Pb4CdSTe4 (space group R-3m, #166), +3% strain along the [1-100] axis, no transverse cell relaxation
functional: r2SCAN+rVV10
strain energy E_s: 5.906 meV/atom
uniaxial normal stress (compression negative): 1.907 GPa

TaPd (space group P4/nmm), -0.8% uniaxial strain along [100]
functional: EAM (force field)
strain energy E_s: 0.180 meV/atom
uniaxial normal stress (compression negative): -0.424 GPa